Calculated properties

According to r2SCAN on HSE06 geometries, C on O's site next to Si on Hf's site in monoclinic HfO2 (P21/c) (charge +3, spin 1/2, on the O site with 3 Hf at a mean 2.08 Å, about C1 symmetry, nucleus: Hf with 7 O at 2.02 to 2.32 Å, 3.35 Å from the atom with the most spin) (remark: the isotropic part lacks core polarization) has a Hf-177 isotropic HFCC of 9.52 MHz and a ¹⁷⁷Hf anisotropic hyperfine parameter b (A∥ = a + 2b) of 0.77 MHz.